According to TASK, an N vacancy near the interface of Si4O5N2 on Si(001) (1.0 Å into the amorphous Si4O5N2 from interface 2, at a site bonded to 3 Si) (remark: one site in one model; one charge is only metastable; the defect moves or rebonds away from this site; the same calculation in HSE06 missed its lab check) has a thermodynamic transition level ε(0/-1) relative to the Si valence band maximum of 1.09 eV.

At the r2SCAN level, a single Si vacancy in the near-interface region of SiO₂ on (110)-oriented Si (4.7 Å into the Si from interface 1, at a site bonded to 4 Si) (remark: one site in one model; one charge is only metastable; a nearby site is lower; a lower state of another sort isn't counted; the same calculation in HSE06 missed its lab check) shows a thermodynamic transition level ε(+2/+1) relative to the Si valence band maximum of -0.33 eV and a thermodynamic transition level ε(+1/0) relative to the Si valence band maximum of -0.26 eV.